Calculated properties

With PBEsol, we obtain for Ba₂Ga₃Si (P6/mmm, hexagonal) (-3% biaxial strain parallel to (112̄0)) a density of states within about 0.4 eV of the Fermi energy of 0.521 states/eV per atom, an elastic strain energy of 16.75 meV atom⁻¹ and a half-trace of the in-plane stress tensor (compression negative) of -3.514 GPa.
With LDA, we obtain for Sb₂S₂Se (R3̄m, rhombohedral) (biaxially strained by -2.25% in the (0001) plane, cell otherwise fixed) (remark: doubtful: it relaxed to a cell whose proportions differ from the given one's by over 8%) a frequency of the lowest Γ-point optical mode (negative values denote imaginary frequencies) of 70.12 cm-1.
Calculations on Cu3Au-type Pt₃In (+1.6% biaxial strain parallel to (111)) with HSE06 (remark: without LO-TO splitting) yield an ω_max(Γ) of 182 cm-1.
With LDA, we obtain for 4H-SiC (biaxially strained by -3.6% in the (0001) plane, cell otherwise fixed) an elastic strain energy of 56.35 meV atom⁻¹ and a half-trace of the in-plane stress tensor (compression negative) of -26.47 GPa.